A surface Ni atom (bonded to 6 Si, and to Ti of the adsorbate; 1.3 Å below the adsorbate-free surface's top heavy atom; one of 2 alike) beside reacted TiI4 (split into I2Ti (on Ni and Si), I (on Si) and I (on Ni)) on bare, unpassivated NiSi(010) (space group No. 62, Pnma setting, b shortest) (adsorbed at an areal density of 0.89/nm²) was studied in PBEsol ΔSCF on r2SCAN+rVV10 geometries (remark: its lab check passed, but had no case like this; the thin slab distorts; the surface is metastable, as it has a lower form; other products may be lower), where its Ni 2p3/2 chemical shift referenced to the substrate's own Ni 2p3/2 line equals -0.50 eV.